According to r2SCAN meta-GGA, a pair of substitutional silicon (replacing copper) and interstitial boron atoms in cubic Cu (copper) [Fm-3m] (108-site cell, 1.97 Å separation, no common host neighbours, B with 5 Cu neighbours) has a shortest B-Cu interatomic distance of 1.97 angstrom.